The reaction RuO2(OH)(μ-O)* + H2 → RuHO2(μ-O)* + H2O on methylated amorphous SiO2 (a model of SiOCH), with 2.8 Si-CH3 and 1.4 OH per nm², carrying the product of C-H* + RuO4 → C-(RuO4·H)* (1.45 nm² cell) was studied in r2SCAN+rVV10 (remark: not checked against measurements; one patch of a glass that a learned potential made; the gaseous product is hardly bound there; the slab may have a lower form), where its reaction energy (from the separated reactants to the adsorbed products) equals 0.23 eV.
Within rev-vdW-DF2, Zn(C2H5) + H → Zn + C2H6 (all species adsorbed on Ru(0001)) (remark: this method puts whole depositions too far uphill) is found to have a reaction energy (each species adsorbed separately) of -0.11 eV.
The reaction Ru(EtCp)2 → C14H17Ru* + H* (by C-H scission; Ru(EtCp)2 = bis(ethylcyclopentadienyl)ruthenium) at a full inhibitor layer of aniline (bound by aniline → C6H6N* + ½ H2; 2.6 per nm²) on clean Mo(110) (surface cell area 1.54 nm²) was studied in optB88-vdW//r2SCAN+rVV10 (remark: not checked against measurements; a product has no bond to the surface, and might desorb; other bonds change too), where its reaction energy (from the separated reactants to the adsorbed products) equals 0.22 eV.